Computed values

We ran ωB97X-D3(BJ) on gaseous SnCl2F2 and found that its dipole moment is 1.49 D.